First-principles data

With RPBE, we obtain for In diffusion in bulk hcp Ru (remark: the same calculation in r2SCAN missed its lab check) an energy of the substitutional In above the most stable state of In there of 0.00 eV and an energy of the pair of substitutional In and a vacancy on Ru sites above the most stable state of In there of 2.14 eV.
With RPBE, we obtain for In lattice diffusion in face-centred cubic Ir (remark: the same calculation in r2SCAN missed its lab check) an energy of the substitutional In above the most stable state of In there of 0.00 eV and an energy of the pair of substitutional In and a vacancy on Ir sites above the most stable state of In there of 1.21 eV.
Calculations on In diffusion along the Cu(111)/Si-terminated 3C-SiC(111) coincidence interface (coincidence-site match of 13:9 surface cells, θ = 13.9°, SiC strain -1.4%, -1.4%) with RPBE (remark: the same calculation in r2SCAN missed its lab check; an idealized interface) yield an energy of the substitutional In above the most stable state of In there of 0.00 eV and an energy of the pair of substitutional In and a vacancy on Cu sites above the most stable state of In there of 0.59 eV.